Calculated properties

PdPtSb2 in P-3m1, trigonal was studied in GGA-PBEsol, where its phonon contribution to the basal-plane electrical resistivity at 300 K equals 15.93 μΩ·cm, its c-axis ρe-ph at 300 K equals 21.24 μΩ·cm, its λep equals 0.627 and its mean free path le of conduction electrons at 300 K equals 6.731 nm.
Within r²SCAN, HfZr5N6 in P-6m2, hexagonal is found to have a phonon contribution to the basal-plane electrical resistivity at 300 K of 41.09 μΩ·cm, a c-axis ρe-ph at 300 K of 9.882 μΩ·cm, a λep of 0.419 and a mean free path le of conduction electrons at 300 K of 7.601 nm.